NaBaB5O9 (P21/c): calculated and measured properties

Density: expt.: 3.232 g/cm³ (calculated from X-ray cell, X-ray diffraction) | calculated: r2SCAN 3.18 g/cm³